Computed values

r²SCAN with semicore states predicts that an O atom (bonded to 2 In and 2 Zn at 1.98 to 2.26 Å) in amorphous indium gallium zinc oxide with an atomic ratio of In:Ga:Zn = 3:1:2 (no defects, quench #7) (remark: such values missed their lab check; a learned potential made the glass) has a ¹⁷O C_Q of 2.21 MHz.

LAK on r²SCAN geometries gives an O atom (bonded to 3 In and 1 Ga; 3.54 Å from the defect) at an O vacancy holding one H (charge -1; as H on metal; the missing O was bonded to 2 In and 1 Zn; nearest metals In at 2.0 Å, In at 2.1 Å, Zn at 2.7 Å, Zn at 3.5 Å and In at 3.6 Å) in low-density amorphous structure of InGaZnO₄ at 5.53 grams per cubic centimetre (remark: such values missed their lab check; a learned potential made the glass; it may ionize in a larger cell; metals trap two of the electrons, and in HSE06 such forms are almost never as stable as charge +1) a ¹⁷O C_Q of -2.34 MHz.

r²SCAN predicts that an O atom (neighbours Ga at 1.86 Å (which has 4 O), Ga at 1.93 Å (4 O), Ga at 1.94 Å (4 O); 2.1 Å from the defect) at an O vacancy (charge +2; the missing O was bonded to 3 Ga; nearest metals Ga at 2.0 Å, Ga at 2.2 Å, Ga at 2.3 Å, Ga at 3.2 Å and Ga at 3.9 Å) in amorphous In-Ga oxide (In:Ga = 1:5) (remark: such values missed their lab check; a learned potential made the glass) has a ¹⁷O C_Q of 6.23 MHz and an EFG asymmetry parameter η of 0.46.

HSE06 on r²SCAN geometries gives an O atom (bonded to 3 In; 3.93 Å from the defect) at interstitial H (charge +1; as a hydroxyl; nearest metals In at 2.3 Å, In at 2.6 Å, Zn at 2.6 Å, In at 2.6 Å and In at 2.8 Å) in amorphous indium gallium zinc oxide with an atomic ratio of In:Ga:Zn = 4:1:1 (remark: such values missed their lab check; a learned potential made the glass) a ¹⁷O C_Q of 5.93 MHz.